{"formula": "aqueous [SbF5]²⁻", "case": "distorted square pyramidal, singlet", "xc": "ωB97M-V/SMD//B3LYP-D4 with no outer waters", "lowest Sb–F WBI": 0.38, "highest Wiberg bond index (WBI) between Sb and F": 0.49}
{"formula": "α-cristobalite SiO2(101) with 4.9 single silanols per nm²", "case": "surface O atom (bonded to Si, and to W of the adsorbate; 0.3 Å below the adsorbate-free surface's top heavy atom) beside the adsorbed product of the step O-WCl4* + H2O → O-WCl3(OH)* + HCl (earlier: WCl5 binds at O-H and loses Cl as HCl), coverage 0.61 per nm²", "xc": "r2SCAN+rVV10", "remark": "the product may have lower forms", "O-Si bond distance [Å]": 1.65, "oxygen–tungsten bond distance to the adsorbate [Å]": 1.87}
{"formula": "cubic copper (Cu)", "sg": "Fm-3m", "case": "(5 5 7)-oriented surface, unreconstructed, vicinal to (111)", "experiment": "Cu (Fm-3m): work function = 4.48 eV (approximate, photoelectric threshold)", "xc": "GGA-PBEsol", "remark": "not checked against measurements", "work function [eV]": 4.8}
{"formula": "gas-phase dissociation Ru(C4H6)(CO)3⁺ → Ru(CO)3 + 1,3-C4H6⁺", "case": "ligand: butadiene", "xc": "ωB97M-V//ωB97X-D3(BJ)", "remark": "not checked against measurements", "fragmentation energy at 0 K [eV]": 3.99}
{"formula": "Mg-doped tetragonal (P42/nmc) ZrO2 with Mg on 6.25% of cation sites and compensating vacancies on 3.12% of O sites", "case": "stress-free, one quasi-random Zr30Mg2O62 cell", "xc": "r²SCAN", "remark": "the same calculation in r2SCAN+rVV10 missed its lab check", "ΔE vs. Pca2_1 [meV per formula unit]": -9.1}
{"formula": "amorphous In-Ga-Zn oxide (In:Ga:Zn = 2:1:1)", "case": "In atom (bonded to 6 O at 2.12 to 2.31 Å), defect-free, quenched sample 6", "xc": "LAK on r2SCAN geometries", "remark": "such values missed their lab check, which had only other elements; a learned potential made the glass", "¹¹⁵In quadrupolar coupling constant C_Q [MHz]": 198}
{"formula": "In4AsP3", "sg": "P-43m", "case": "S on P's site, an ordered alloy", "xc": "DD-RSH-CAM + a hydrogenic model with r2SCAN's band mass", "remark": "this method missed its lab check", "E(0/+1) - E_VBM [eV]": 1.18, "donor ionization energy (0/+1) [eV]": 0.00}
{"formula": "InGaZnO4 (amorphous)", "case": "Ga atom (bonded to 4 O; 3.32 Å from the defect) at interstitial H (charge -1; as a hydroxyl; nearest metals Ga at 2.4 Å, Ga at 2.4 Å, Zn at 2.6 Å, Zn at 3.1 Å and Zn at 3.1 Å)", "xc": "LAK on r2SCAN geometries", "remark": "such values missed their lab check; a learned potential made the glass; metals trap two of the electrons, and in HSE06 such forms are almost never as stable as charge +1; includes a lasting rearrangement of the glass", "gallium-71 quadrupolar coupling C_Q [MHz]": 14.4}